DFT results

Calculations on the reaction Mo(CO)5* + H2 → Mo(CO)5(H2) (which leaves the surface) on methylated amorphous SiO2 (a model of SiOCH), with 2.8 Si-CH3 and 1.4 OH per nm², carrying the product of Mo(CO)6 → Mo(CO)5* + CO (1.45 nm² surface unit cell, gas-phase pressure of 10 Pa) with transition-state theory on optB88-vdW//r2SCAN+rVV10 (remark: not checked against measurements; one patch of a glass that a learned potential made; the slab may have a lower form) yield a log10 of the net rate per site in s⁻¹, ignoring competing reactions (150 °C) of -0.8, a log10 of the net rate per site in s⁻¹, ignoring competing reactions (250 °C) of 0.1, a log10 of the net rate per site in s⁻¹, ignoring competing reactions (350 °C) of 0.8 and a log10 of the net rate per site in s⁻¹, ignoring competing reactions (450 °C) of 1.3.

Calculations on the reaction ZrCp(NMe2)3 → Zr(C5H5)(NMe2)2* + NMe2* (ZrCp(NMe2)3 = (cyclopentadienyl)tris(dimethylamido)zirconium) at a full inhibitor layer of aniline (bound by aniline → C6H6N* + ½ H2; 4.5 per nm²) on pristine TiN(100) (1.78 nm² surface unit cell, gas-phase pressure of 10 Pa) with transition-state theory on optB88-vdW//r2SCAN+rVV10 (remark: not checked against measurements; from a constrained structure, not a true saddle; its electronic state is in doubt; the final products' energy is unknown; the inhibitors move aside, over an unknown barrier; with estimated vibrations) yield a log10 of the net rate per site in s⁻¹, ignoring competing reactions (150 °C) of -56.7, a log10 of the net rate per site in s⁻¹, ignoring competing reactions (250 °C) of -47.2 and a log10 of the net rate per site in s⁻¹, ignoring competing reactions (350 °C) of -40.7.

Calculations on the reaction AlCl3 → AlCl2* + Cl* at a full inhibitor layer of aniline (bound by aniline → C6H6N* + ½ H2; 5.4 per nm²), less one molecule per cell, on clean Cu(111) surface (1.48 nm² surface unit cell, gas-phase pressure of 10 Pa) with transition-state theory on optB88-vdW//r2SCAN+rVV10 (remark: not checked against measurements; from a constrained structure, not a true saddle; the product can fall back, so it assumes a further step that takes 1 s; the top may be a constrained point on the way into the layer; with estimated vibrations) yield a log10 of the net rate per site in s⁻¹, ignoring competing reactions (150 °C) of -9.4, a log10 of the net rate per site in s⁻¹, ignoring competing reactions (250 °C) of -9.8 and a log10 of the net rate per site in s⁻¹, ignoring competing reactions (350 °C) of -10.1.

Calculations on the reaction AlMe2(OiPr) → AlMe(OiPr)* + Me* (AlMe2(OiPr) = isopropoxodimethylaluminium) at a full inhibitor layer of aniline (bound by aniline → C6H6N* + ½ H2; 2.7 per nm²) on clean W(110) surface (1.48 nm² surface unit cell, gas-phase pressure of 10 Pa) with transition-state theory on r2SCAN+rVV10 (remark: not checked against measurements; an unconfirmed saddle; the inhibitors move aside, over an unknown barrier; the product can fall back, so it assumes a further step that takes 1 s; the top may be a constrained point on the way into the layer; with estimated vibrations) yield a log10 of the net rate per site in s⁻¹, ignoring competing reactions (150 °C) of -9.6, a log10 of the net rate per site in s⁻¹, ignoring competing reactions (250 °C) of -10.2 and a log10 of the net rate per site in s⁻¹, ignoring competing reactions (350 °C) of -11.1.

With transition-state theory on r2SCAN+rVV10, we obtain for the reaction AlEt3 → AlEt2* + Et* (AlEt3 = triethylaluminium) at a full inhibitor layer of butanethiol (bound by BuSH → C4H9S* + ½ H2; 5.7 per nm²), less one molecule per cell, on clean Ru(0001) surface (1.57 nm² surface unit cell, gas-phase pressure of 10 Pa) (remark: not checked against measurements; from a constrained structure, not a true saddle; the product can fall back, so it assumes a further step that takes 1 s; the top may be a constrained point on the way into the layer; with estimated vibrations) a log10 of the net rate per site in s⁻¹, ignoring competing reactions (150 °C) of -7.2, a log10 of the net rate per site in s⁻¹, ignoring competing reactions (250 °C) of -8.9 and a log10 of the net rate per site in s⁻¹, ignoring competing reactions (350 °C) of -10.0.

Calculations on the reaction C4H7O2* + H2O → nPrCOOH + OH* at a full inhibitor layer of butanoic acid (bound by nPrCOOH + OH* → C4H7O2* + H2O; 5.0 per nm²) on amorphous HfO2 with 6.7 OH per nm² (1.19 nm² cell, gas at 10 Pa) with transition-state theory on rev-vdW-DF2//r2SCAN+rVV10 (remark: r2SCAN+rVV10 missed its lab check on layers' densities and losses; an upper limit; one patch of a glass that a learned potential made; the adsorbed product is no minimum; the loss may only thin the layer; the products lie above the transition state; the saddle covers only an earlier part of the step; the saddle may be that of another motion; the top comes before the co-reactant splits; with estimated vibrations) yield a log10 of the net rate per site in s⁻¹, ignoring competing reactions (150 °C) of -6.0, a log10 of the net rate per site in s⁻¹, ignoring competing reactions (250 °C) of -3.5, a log10 of the net rate per site in s⁻¹, ignoring competing reactions (350 °C) of -1.9 and a log10 of the net rate per site in s⁻¹, ignoring competing reactions (450 °C) of -0.7.

Calculations on the reaction [C6H5O]* + Ru(EtCp)2 → EtCp* + [C6H5O]Ru(EtCp) (Ru(EtCp)2 = bis(ethylcyclopentadienyl)ruthenium) at a full inhibitor layer of phenol (bound by phenol → C6H5O* + H*; 1.7 per nm²), less one molecule per cell, on amorphous Si3N4 with 4.3 NH2 and 4.3 NH per 100 Å² of surface (1.16 nm² surface unit cell, gas-phase pressure of 10 Pa) with transition-state theory on r2SCAN+rVV10 (remark: not checked against measurements; from a constrained structure, not a true saddle; its edge-sharing tetrahedra may be unusually reactive; one patch of a glass that a learned potential made; the final products' energy is unknown; the slab has a lower form; with estimated vibrations) yield a log10 of the net rate per site in s⁻¹, ignoring competing reactions (150 °C) of -53.1, a log10 of the net rate per site in s⁻¹, ignoring competing reactions (250 °C) of -43.2 and a log10 of the net rate per site in s⁻¹, ignoring competing reactions (350 °C) of -36.5.

With transition-state theory on rev-vdW-DF2//r2SCAN+rVV10, we obtain for the reaction Mo(NtBu)2(NMe2)* + H2 → MoH(NtBu)2* + HNMe2 on amorphous WO3 with 4.1 OH per nm² (a model of tungsten's native oxide), carrying the product of O-H* + Mo(NtBu)2(NMe2)2 → O-Mo(NtBu)2(NMe2)* + HNMe2 (1.46 nm² cell, gas at 10 Pa) (remark: not checked against measurements; one patch of a glass that a learned potential made; the precursor's own reaction is doubtful) a log10 of the net rate per site in s⁻¹, ignoring competing reactions (150 °C) of -13.0, a log10 of the net rate per site in s⁻¹, ignoring competing reactions (250 °C) of -10.0, a log10 of the net rate per site in s⁻¹, ignoring competing reactions (350 °C) of -7.9 and a log10 of the net rate per site in s⁻¹, ignoring competing reactions (450 °C) of -6.5.